Ge(111), with one Cl on each top Ge atom, after adsorbing 7.2 O per nm², reaction H2O(g) → O(surface) + H2(g), 1.25 nm² cell | rev-vdW-DF2//r2SCAN+rVV10 (remark: r2SCAN+rVV10 missed its lab check on metals; a rebuilt layer, which a real surface needn't reach) | mean reaction energy between zero coverage and this coverage 0.29 eV
Au(100) slab, initially bare, with H surface coverage of 17.8 atoms per square nanometre, reaction 1/2 H2(g) → H(surface), 1.34 nm² cell | RPBE//r2SCAN+rVV10 (remark: r2SCAN+rVV10 missed its lab check; a rebuilt layer, which a real surface needn't reach) | mean reaction energy between zero coverage and this coverage 0.35 eV | mean differential reaction energy over the coverage step from 11.9 per nm² to this coverage 0.42 eV
hydroxylated tetragonal SrTiO3(001) (SrO termination, reconstructed) with Sr-Sr bridging OH and lattice OH, after replacing 6.6 OH per nm² with Br, reaction OH(surface) + HBr(g) → Br(surface) + H2O(g), 1.21 nm² cell | r2SCAN+rVV10 (remark: not checked against measurements; a rebuilt layer, which a real surface needn't reach) | mean reaction energy between zero coverage and this coverage -0.72 eV | mean differential reaction energy over the coverage step from 5.0 per nm² to this coverage -0.28 eV
4H-SiC(000-1) (top C atoms each bonded to one H) after replacing 1.0 H/nm² with F, reaction H(surface) + HF(g) → F(surface) + H2(g), 0.98 nm² cell | HSE06//r2SCAN+rVV10 (remark: r2SCAN+rVV10 missed its lab check on metals; on the hexagonally stacked one of this polytype's two terraces) | mean reaction energy between zero coverage and this coverage 1.58 eV
monoclinic WO3 with 1.8 S-for-O substitutions per nm² on its originally clean (001) facet, reaction O(surface) + H2S(g) → S(surface) + H2O(g), 1.08 nm² cell | rev-vdW-DF2//r2SCAN+rVV10 (remark: not checked against measurements) | mean reaction energy between zero coverage and this coverage 0.09 eV | mean differential reaction energy over the coverage step from 0.9 per nm² to this coverage 0.09 eV
initially bare bixbyite Y2O3(111), after replacing 6.2 O per nm² by 2 Br each, reaction O(surface) + 2 HBr(g) → 2 Br(surface) + H2O(g), 1.94 nm² cell | rev-vdW-DF2//r2SCAN+rVV10 (remark: not checked against measurements; a rebuilt layer, which a real surface needn't reach) | mean reaction energy between zero coverage and this coverage -1.80 eV | mean differential reaction energy over the coverage step from 4.6 per nm² to this coverage -0.44 eV
Si0.5Ge0.5(100)-(2×1), with one H on each dimer atom, after adsorbing 3.3 HF per nm², reaction HF(g) → HF(surface, split or whole), 1.23 nm² cell | RPBE//r2SCAN+rVV10 (remark: r2SCAN+rVV10 missed its lab check on metals; a rebuilt layer, which a real surface needn't reach; one random arrangement of the alloy) | mean differential reaction energy over the coverage step from 2.4 per nm² to this coverage -0.45 eV
rutile SnO2 with 2.3 substitutions per nm² (2 F for one O) on its originally clean (110) facet, reaction O(surface) + F2(g) → 2 F(surface) + 1/2 O2(g), 1.29 nm² cell | RPBE//r2SCAN+rVV10 (remark: not checked against measurements; sensitive to the slab's thickness) | mean reaction energy between zero coverage and this coverage -4.50 eV
rearranged form of bare monoclinic ZrO2(001), after replacing 2.8 O per nm² by 2 Cl each, reaction O(surface) + 2 HCl(g) → 2 Cl(surface) + H2O(g), 1.07 nm² cell | RPBE//r2SCAN+rVV10 (remark: not checked against measurements; a rebuilt layer, which a real surface needn't reach) | mean reaction energy between zero coverage and this coverage -1.05 eV | mean differential reaction energy over the coverage step from 0.9 per nm² to this coverage -0.57 eV
fluorinated monoclinic HfO2(001), with 7.6 bridging F per nm², after adsorbing 7.6 HF per nm², reaction HF(g) → HF(surface, split or whole), 1.05 nm² cell | HSE06//r2SCAN+rVV10 (remark: not checked against measurements; a rebuilt layer, which a real surface needn't reach; the starting surface has a lower form) | mean reaction energy between zero coverage and this coverage -1.17 eV | mean differential reaction energy over the coverage step from 5.7 per nm² to this coverage -0.91 eV
(0001) surface of α-quartz SiO2 at 9.7 F nm⁻², after substitution of 0.7 O nm⁻² by 2 F apiece, reaction O(surface) + F2(g) → 2 F(surface) + 1/2 O2(g), 1.44 nm² cell | rev-vdW-DF2//r2SCAN+rVV10 (remark: not checked against measurements) | mean reaction energy between zero coverage and this coverage -3.64 eV
W(110) slab, initially bare, with S surface coverage of 1.2 atoms per square nanometre, reaction H2S(g) → S(surface) + H2(g), 0.85 nm² cell | rev-vdW-DF2//r2SCAN+rVV10 (remark: r2SCAN+rVV10 missed its lab check) | mean reaction energy between zero coverage and this coverage -3.02 eV
initially bare Rh(111), after adsorbing 1.3 F per nm², reaction HF(g) → F(surface) + 1/2 H2(g), 0.75 nm² cell | RPBE//r2SCAN+rVV10 (remark: r2SCAN+rVV10 missed its lab check; its electronic state is in doubt; r2SCAN+rVV10's magnetism here may be an artefact) | mean reaction energy between zero coverage and this coverage 0.49 eV
initially bare GaN(10-10), after adsorbing 12.2 Cl per nm², reaction 1/2 Cl2(g) → Cl(surface), 0.99 nm² cell | r2SCAN+rVV10 (remark: not checked against measurements; a rebuilt layer, which a real surface needn't reach) | mean reaction energy between zero coverage and this coverage -1.49 eV | mean differential reaction energy over the coverage step from 8.1 per nm² to this coverage -1.11 eV
Mo(100) slab, initially bare, with Br surface coverage of 1.3 atoms per square nanometre, reaction 1/2 Br2(g) → Br(surface), 0.79 nm² cell | rev-vdW-DF2//r2SCAN+rVV10 (remark: r2SCAN+rVV10 missed its lab check; a rebuilt layer, which a real surface needn't reach; r2SCAN+rVV10's magnetism here may be an artefact) | mean reaction energy between zero coverage and this coverage -2.97 eV
initially bare hexagonal La2O3(0001), after adsorbing 11.6 HCl per nm², reaction HCl(g) → HCl(surface, split or whole), 1.20 nm² cell | HSE06//r2SCAN+rVV10 (remark: not checked against measurements; a rebuilt layer, which a real surface needn't reach) | mean reaction energy between zero coverage and this coverage -1.87 eV | mean differential reaction energy over the coverage step from 7.5 per nm² to this coverage -1.46 eV
initially bare Ir(100), after adsorbing 0.9 Cl per nm², reaction Cl(g) → Cl(surface), 1.18 nm² cell | rev-vdW-DF2//r2SCAN+rVV10 (remark: r2SCAN+rVV10 missed its lab check) | mean reaction energy between zero coverage and this coverage -3.49 eV
InP(110) surface carrying 5.4 adsorbed iodine atoms per nm², with no adsorbates beforehand, reaction HI(g) → I(surface) + 1/2 H2(g), 1.47 nm² cell | RPBE//r2SCAN+rVV10 (remark: r2SCAN+rVV10 missed its lab check on metals; a rebuilt layer, which a real surface needn't reach) | mean reaction energy between zero coverage and this coverage -0.83 eV
diamond(100)-(2×1), with one H on each dimer atom, after replacing 7.9 H per nm² by Br, reaction H(surface) + 1/2 Br2(g) → Br(surface) + 1/2 H2(g), 1.01 nm² cell | rev-vdW-DF2//r2SCAN+rVV10 (remark: r2SCAN+rVV10 missed its lab check on metals) | mean reaction energy between zero coverage and this coverage 0.29 eV
initially bare NiSi(010), in the setting Pnma, whose b is the shortest axis, after adsorbing 14.2 O per nm², reaction O(g) → O(surface), 1.13 nm² cell | r2SCAN+rVV10 (remark: not checked against measurements; a rebuilt layer, which a real surface needn't reach; the starting surface has a lower form) | mean reaction energy between zero coverage and this coverage -6.96 eV
rearranged form of fluorinated α-Al2O3(1-102), with terminal F and bridging F, after adsorbing 3.3 HF per nm², reaction HF(g) → HF(surface, split or whole), 1.22 nm² cell | HSE06//r2SCAN+rVV10 (remark: not checked against measurements; a rebuilt layer, which a real surface needn't reach) | mean reaction energy between zero coverage and this coverage -1.32 eV | mean differential reaction energy over the coverage step from 1.6 per nm² to this coverage -1.40 eV
initially bare NbN(100) with 10.3 × 10¹⁴ N cm⁻² replaced by O, reaction N(surface) + 1/2 O2(g) → O(surface) + 1/2 N2(g), 0.78 nm² cell | rev-vdW-DF2//r2SCAN+rVV10 (remark: not checked against measurements; a rebuilt layer, which a real surface needn't reach) | mean reaction energy between zero coverage and this coverage -1.90 eV
Nb(110) slab, initially bare, with O surface coverage of 1.1 atoms per square nanometre, reaction O(g) → O(surface), 0.92 nm² cell | rev-vdW-DF2//r2SCAN+rVV10 (remark: r2SCAN+rVV10 missed its lab check) | mean reaction energy between zero coverage and this coverage -7.96 eV
rearranged form of bare C54-TiSi2(001), after adsorbing 5.1 S per nm², reaction 1/2 S2(g) → S(surface), 1.57 nm² cell | rev-vdW-DF2//r2SCAN+rVV10 (remark: not checked against measurements; a rebuilt layer, which a real surface needn't reach) | mean reaction energy between zero coverage and this coverage -2.72 eV | mean differential reaction energy over the coverage step from 3.8 per nm² to this coverage -2.64 eV